DFT results

HSE06 predicts that Zn substituting for Nb in Nb (Im-3m) (1 in 32) has a density of states within about 0.4 eV of the Fermi level of 1.089 states/eV per atom.
BEEF-vdW gives Nb$_{3}$W$_{2}$Mo (110) (P4mm) (9.0 Å thick film) a density of states within about 0.2 eV of the Fermi level of 0.887 states/eV per atom.
AM05 predicts that In substituting for Mo in TaMoN (P4/nmm) (1 in 8) (remark: doubtful: it includes the strain energy of another functional's geometry) has a substitution energy of 2.63 eV.
PBEsol+DMFT gives Sr$_{2}$VN$_{3}$ (C2/c) a largest lasting moment of a d shell in the paramagnet of 0.000 μB and a largest instantaneous moment of a d shell of 1.606 μB.
AM05 predicts that a (110) film of MnAu2Zn (about 9 Å thick, with Pt for the outermost Au) has a calculated band gap of 0.00 eV.
PBEsol predicts that a neutral Mo vacancy (site 3 of 3) in WMo3N2 (P-4m2) (24-atom cell) has a density of states within about 0.4 eV of the Fermi level of 0.558 states/eV per atom.
PBEsol gives Mg$_\text{In}$ in Ir$_{3}$InB (R$\bar{3}$m) (1-in-7 replacement) a density of states within about 0.4 eV of the Fermi level of 0.398 states/eV per atom.
WC gives the (110) surface of LaCu2F6 (C2/m) (11.1 Å film) a net magnetic moment of 0.11 μB/atom.
HSE06 predicts that Ga$_{5}$N$_{2}$As$_{2}$Sb (11$\bar{2}$0) (R3m) (3.7 Å thick film) has an electron affinity of 3.38 eV.
r2SCAN+rVV10 predicts that a neutral Zn vacancy (site 8 of 8) in Zn8SSe7 (R3m) (48-atom cell, from the pure elements) (remark: doubtful: it includes the strain energy of another functional's geometry) has a formation energy of 3.89 eV.
WC predicts that a neutral F vacancy in TlPdF3 (Pm-3m) (40-atom cell) has a density of states within about 0.4 eV of the Fermi level of 0.295 states/eV per atom.
PBEsol gives a (11-20) film of ScCu4P2 (about 8 Å thick (on the ordered crystal's own axes)) a lattice constant a of 6.763 Å, a lattice constant b of 7.290 Å, a mean distance to the nearest neighbour of 2.344 Å and a height between the outermost atoms of 6.020 Å.
HSE06 gives Cu$_{3}$Si$_{2}$ (10$\bar{1}$1) (R$\bar{3}$m) (6.9 Å thick film) (remark: doubtful: it includes the strain energy of another functional's geometry) a surface energy of 1.15 J/m2.
BEEF-vdW gives a sheet of PbSnS2 (P21/c) (1 layer) an ionization energy of 4.72 eV.
PBEsol gives a (101) film of Mn2Co4Ga2C (about 8 Å thick (on the ordered crystal's own axes), with Fe for the outermost Co) a density of states within about 0.2 eV of the Fermi level of 0.953 states/eV per atom, a spin polarisation near the Fermi level of -29.61 % and a largest spin moment on one atom of 2.522 μB.
HISS predicts that ordered Ta$_{1.5}$Nb$_{1.5}$W$_{2}$Mo$_{2}$ (Cmmm) has a density of states within about 0.4 eV of the Fermi level of 0.531 states/eV per atom.
r2SCAN predicts that Ga$_{4}$NAs$_{3}$ (Amm2) has a lattice constant a of 3.815 Å, a lattice constant b of 7.644 Å and a lattice constant c of 10.76 Å.
PBEsol predicts that Zr3Ti3GeSi2 (P-62m) has a formation energy of -0.83 eV/atom.
r2SCAN predicts that Sn substituting for In (next to 1 N) in In4NPAs2 (Pmm2) (1 in 16) has a substitution energy of 0.65 eV.
WC gives lead(IV) oxide (100) (Pnma) (8.1 Å thick film) a density of states within about 0.2 eV of the Fermi level of 0.235 states/eV per atom.
PBEsol predicts that Lu2ZrO5 (Cmcm) has a lowest optical phonon at the zone centre (negative if imaginary) of 81.37 cm⁻¹.
TM gives As$_\text{Rh}^{0}$ in ZrRhAs (P31m) (supercell of 27 atoms) (remark: doubtful: the average over energy may be far from the value at the Fermi level itself, and can even change the other way) a density of states within about 0.4 eV of the Fermi level of 0.522 states/eV per atom.
HSE06 predicts that Bi$_{2}$Ge$_{2}$O$_{7}$ (110) (C2/m) (17.0 Å thick film) has an electron affinity of 3.52 eV.
r2SCAN gives N$_\text{O}$ (site 2 of 4) in VP$_{2}$O$_{7}$ (P1) (1-in-28 replacement) (remark: doubtful) a calculated widest gap near the Fermi level of 1.372 eV.
HSE06 gives a neutral S vacancy in GdTlS2 (R-3m) (28-atom cell, from the pure elements) (remark: doubtful: it includes the strain energy of another functional's geometry) a formation energy of 4.04 eV.
r2SCAN+SOC predicts that Sn$_\text{Ga}$ in Sc$_{2}$Ir$_{3}$Ga (P$\bar{3}$m1) (1-in-6 replacement) (remark: doubtful: it includes the strain energy of another functional's geometry) has a substitution energy of 0.85 eV.
HSE06 predicts that a neutral Zn-on-Cd antisite in MgCdZnO3 (P63mc) (48-atom cell, from the pure elements) (remark: doubtful: it includes the strain energy of another functional's geometry) has a formation energy of -1.36 eV.
PET-OMAD-S (machine-learned potential) predicts that Ta$_{5}$Ti$_{6}$NbAl$_{12}$ (I4/mmm) has a bulk modulus of 130 GPa.
MACE-MPA-0 (machine-learned potential) predicts that nickel monoaluminide (11$\bar{2}$0) (P3m1) (8.2 Å thick film) has a surface energy of 1.51 J/m2.
HSE06 gives the (10-11) surface of BaCaBiBr (R-3m) (9.0 Å film) an electron affinity of 1.96 eV.
r2SCAN predicts that v$_\text{Co}^{0}$ in SrCo$_{3}$B$_{2}$ (P6/mmm) (supercell of 36 atoms) has a mean outward shift of the defect site's first shell of neighbours of 0.001 Å and a largest shift of a host atom of 0.100 Å.
r2SCAN+SOC predicts that Ga substituting for Sn in La3Sn4Bi (I4/mcm) (1 in 16) (remark: doubtful: it includes the strain energy of another functional's geometry) has a substitution energy of -0.09 eV.